| Crystal | Space group | Functional | Mean atomic volume [Å³ per atom] |
|---|---|---|---|
| MgYPd$_2$ | No. 123 | PET-OMat-S (machine-learned potential) | 19.1 |